First-principles data

With SOGGA11, we obtain for Ga2AlNAs2 (Cm) a ΔE_f of -0.3 eV/atom.